[GGA-PBEsol] manganese aluminium boride MAB phase, under biaxial strain of +2% in the (001) plane: frequency of the lowest Γ-point optical mode (negative values denote imaginary frequencies) = 211.0 cm-1